Calculated properties

At the PBEsol level, the (001) surface of Bi2O2S (space group Pnnm) (5.7 Å film) shows a WF of 4.89 eV.